PBE run on tetragonal ordered Hf0.5Zr0.5O2 (P-4m2, #115), +1.6% uniaxial strain along [001] finished: calculated lowest direct band-gap energy E_dir = 4.363 eV
HSE06@PBE run on 2H-zinc sulfide, -2% uniaxial strain along [11-20] finished: calculated lowest direct band-gap energy E_dir = 3.396 eV; vs experimental value: unstrained ZnS (2H, P63mc): band gap 3.91 eV (2 K, gap at Gamma)
WC run on zinc-blende GaAs (F-43m) finished: calculated lowest direct band-gap energy E_dir = 0.327 eV; vs experimental value: band gap 1.42 eV (cubic, direct)
GW (G₀W₀@PBE) run on Sr2ZrTiO6 (Amm2) finished: calculated lowest direct band-gap energy E_dir = 4.034 eV
PBE run on cubic Al3BN4 (P-43m, #215) finished: calculated lowest direct band-gap energy E_dir = 3.363 eV
LDA run on tetragonal LLTO (Ti2LaLiO6) finished: calculated lowest direct band-gap energy E_dir = 2.152 eV
HSE06 run on Al2NP (P-6m2) finished: calculated lowest direct band-gap energy E_dir = 1.520 eV
LDA run on monoclinic Hg2P3Cl (C2/c, #15) finished: calculated lowest direct band-gap energy E_dir = 1.580 eV
HSE06@PBE run on HT-clinoenstatite magnesium metasilicate, +1.5% biaxial strain in the (001) plane, other dimensions held finished: calculated lowest direct band-gap energy E_dir = 6.356 eV; vs experimental value: unstrained MgSiO3 (enstatite, Pbca): band gap 8.8 eV (300 K, normal-incidence specular reflectance)
HSE06@PBE run on tetragonal lanthanum oxyfluoride finished: calculated lowest direct band-gap energy E_dir = 7.118 eV
LDA run on SnSi3O8 (Cmmm), +1.12% shear strain between [010] and [001] finished: calculated lowest direct band-gap energy E_dir = 3.442 eV
PBE+D3(BJ) run on monoclinic ordered CdS0.75Se0.25 (Cm, #8), at 6 GPa finished: calculated lowest direct band-gap energy E_dir = 1.143 eV
revTPSS run on TeSe2 (P43212) finished: calculated lowest direct band-gap energy E_dir = 1.000 eV
HSE06@PBE run on willemite-II silicon nitride, +1% biaxial strain in the (111) plane finished: calculated lowest direct band-gap energy E_dir = 5.585 eV; vs experimental value: unstrained Si3N4 (γ, spinel, Fd-3m): band gap 5.05 eV (direct)
HSE06@PBE run on beta-silicon carbide, +1% uniaxial strain along [110] finished: calculated lowest direct band-gap energy E_dir = 5.681 eV; vs experimental value: unstrained SiC (3C, F-43m): smallest direct gap 6.0 eV (298 K)
PBE0@PBE run on tetragonal Zr2GeSiO8 (P-4m2, #115) finished: calculated lowest direct band-gap energy E_dir = 7.141 eV
GW (G₀W₀@PBE) run on rhombohedral ordered Sc0.5In0.5N (R-3m, #166) finished: calculated lowest direct band-gap energy E_dir = 3.367 eV
HSEsol run on orthorhombic CrVRbO6 (Imma, #74) finished: calculated lowest direct band-gap energy E_dir = 1.885 eV
GW (G₀W₀@PBE) run on cubic cesium lead bromide finished: calculated lowest direct band-gap energy E_dir = 2.489 eV
PBEsol run on Mg2SiO4 (Fd-3m), +2% uniaxial strain along [001], other dimensions held finished: calculated lowest direct band-gap energy E_dir = 4.697 eV; vs experimental value: unstrained Mg2SiO4 (forsterite, Pnma): band gap 8.7 eV (300 K, normal-incidence specular reflectance)
HSE06@PBE run on β-gallium(III) selenide finished: calculated lowest direct band-gap energy E_dir = 1.976 eV; vs experimental value: band gap 1.98 eV (β, 300 K, electrical)
HSE06+D3(BJ) run on Sr2MgB2Se6 (C2/m) finished: calculated lowest direct band-gap energy E_dir = 1.986 eV
HSEsol run on trigonal ordered SbTe0.5Se0.5 (P3m1, #156) (remark: doubtful: the step to a band edge, which was taken from another method's bands, may not hold here) finished: calculated lowest direct band-gap energy E_dir = 0.345 eV
HSE03 run on cubic potassium niobate (Pm-3m, #221), +2.4% uniaxial strain along [111] finished: calculated lowest direct band-gap energy E_dir = 2.981 eV